Computed values

crystal; space group; system; theory; result; observed
GdGa2(11-20) slab; P6/mmm, hexagonal; 8.4 Å thick layer; r²SCAN; magnetic moment per atom 2.52 Bohr magnetons per atom; -
RhCo4Ga5; P4/mmm, tetragonal; neutral Co vacancy defect (next to 6 Co and 8 Ga), supercell size: 40 atoms, reference: pure elements; PBEsol; E_form 0.46 eV; -
wurtzite BeO; P63mc; In substituting for Be, 1 in 18; DD-PBE0; "calculated maximum gap around the Fermi energy 5.095 eV; calculated energy of the lowest unoccupied state relative to the highest occupied state 1.960 eV; total spin magnetic moment of the cell 0.989 μB; highest spin magnetic moment among all atomic sites 0.348 μB"; undoped BeO (bromellite, P63mc): band gap = 10.2 eV
CoAgAl2(100) slab; I-4m2, tetragonal; 9.1 Å thick layer; r²SCAN; "mean nearest-neighbour (NN) spacing 2.510 Å; distance between the top and bottom atomic planes of the slab 7.684 Å; shortest interatomic distance 2.411 Å"; -
RhCo4; R-3m; -; r²SCAN; "cell parameter a 2.558 Å; c lattice constant 30.82 Å; crystal density 9.659 g/cm3; mean nearest-neighbour (NN) spacing 2.492 Å; shortest interatomic distance 2.475 Å"; -
GeSb2Te4(10-11) slab; R-3m, rhombohedral; 3.7 Å thick layer; PBEsol; "mean nearest-neighbour (NN) spacing 2.880 Å; distance between the top and bottom atomic planes of the slab 3.943 Å; shortest interatomic distance 2.834 Å"; -
Al2Si2P3Br3; P31m, trigonal; 2D sheet, 1 layer thick; GW (G0W0@r2SCAN); calculated E_gap 4.21 eV; -
ordered Co2Si0.5Ge0.5; Pmn21, orthorhombic; -; MVS; magnetic moment per atom 0.59 Bohr magnetons per atom; -